K₂GeSe₃ [P-1], N atom occupying a Se lattice site, Wyckoff position 2i (0.28, 0.96, 0.47)
functional: HSE06
(0/−) charge transition level above the VBM: 1.21 eV
(0/−) charge transition level below the CBM: 1.46 eV

HfTiO4 [I41/a], Nb on Hf's site
functional: r2SCAN with HSE06 band edges
remark: further charges may be stable
number of unpaired electrons in the +1 charge state: 0.00
number of unpaired electrons in the 0 charge state: 1

Ba₄IrAu [C2/c]
functional: r2SCAN+rVV10
monolayer thickness t (top to bottom atomic plane): 6.73 Å
interlayer d-spacing of the bulk: 8.94 Å
closest atomic contact between neighboring layers: 4.42 Å

ScIn(BO3)2 [R-3], (10-17) surface, ending in half a plane of InO2 over BO
functional: r²SCAN
occupied surface-state level above the bulk VBM: 0.72 eV
bulk CBM minus lowest unoccupied surface-state energy: 1.25 eV
isotropic part of the surface stress tensor (positive for tension): -0.7 N/m

BaZnMo2O8 [P-3m1], (10-12) surface, ending in half a plane of O over half a plane of O and MoO2
functional: r²SCAN
occupied surface-state level above the bulk VBM: 0.40 eV
bulk CBM minus lowest unoccupied surface-state energy: 0.21 eV
isotropic part of the surface stress tensor (positive for tension): 1.0 N/m

scheelite-type YVO₄ [I4₁/a], Y vacancy hopping, ion charge: 3, path: the easiest
functional: HSE06 on a learned potential's paths
migration energy: 2.69 eV

CuSe [Cmcm], (110) surface, ending in Cu over 2 Cu
functional: r²SCAN
isotropic part of the surface stress tensor (positive for tension): -0.3 N/m

zinc-blende SiGe [F-43m], complex of a Sb atom occupying a Si lattice site and a Sb atom occupying a Si lattice site, modeled as an ordered alloy
functional: HSE06
remark: shallow levels aren't counted
only thermodynamically stable charge state: 2 e

MgZnS2 [Pmc21], Li on Zn's site, in the growth that favours it most
functional: r2SCAN with HSE06 band edges
defect formation energy at mid-gap: 0.03 eV

InGa₃O₆ [P-1], Ga self-interstitial
functional: r2SCAN with HSE06 band edges
remark: further charges may be stable
number of unpaired electrons in the +3 charge state: 0.00
number of unpaired electrons in the +2 charge state: 1
number of unpaired electrons in the +1 charge state: 0.00

2H-MoS₂ [P6₃/mmc], complex of a F atom occupying a S lattice site and a Ta atom occupying a Mo lattice site
functional: HSE06
pairing energy for EF at the VBM (energy cost of separating the pair): 0.83 eV
pairing energy for EF at midgap (energy cost of separating the pair): 0.67 eV
pairing energy for EF at the CBM (energy cost of separating the pair): 0.29 eV
pairing energy for neutral pair from neutral constituents (energy cost of separating the pair): 1.39 eV

UPt₄Au [F-43m], (1 0 0)-oriented surface, terminated by a half layer of Au over 2 Pt
functional: r²SCAN
site-projected magnetic moment of the outermost U atoms: 1.96 μ_B